DFT results

[LDA] GaSb, lattice fixed to that of InSb: Hill shear modulus = 23.48 GPa, VRH Young's modulus = 49.81 GPa, single-crystal elastic constant C11 = 45.14 GPa, single-crystal elastic constant C12 = 5.79 GPa, single-crystal elastic constant C44 = 26.41 GPa, polycrystalline Poisson's ratio ν (Hill average) = 0.061; vs observed: unstrained GaSb (F-43m): C11 = 88.87 GPa (single crystal, 293 K, ultrasonic); unstrained GaSb (cubic, F-43m): C12 = 40.33 GPa (single crystal, 298 K), C44 = 43.3 GPa (298 K); unstrained GaSb (sphalerite, F-43m): Poisson's ratio = 0.3; unstrained GaSb (zincblende, F-43m): shear modulus = 35.4 GPa (isotropic polycrystal average), Young's modulus = 88 GPa (isotropic polycrystal average)
[GGA-PBEsol] Sc2AlN3 (space group C2/c), +1.5% biaxial strain in (100), no Poisson relaxation: mean nearest-neighbor separation = 2.148 angstrom, shortest Al–neighbor distance in the first coordination shell = 2.111 angstrom, largest Al–ligand distance in the first coordination shell = 2.240 angstrom
[r2SCAN+rVV10] Bi4OSe4Te (space group Cm) (remark: doubtful: it includes the strain energy of another functional's geometry): formation energy per atom = -0.48 eV per atom
[PBE0@PBE] wurtzite LiF (space group P63mc), -2% biaxial strain in the (0001) plane: calculated direct gap E_g,dir = 10.83 eV; vs observed: unstrained LiF (Fm-3m): band gap = 13.6 eV (direct, at zone centre)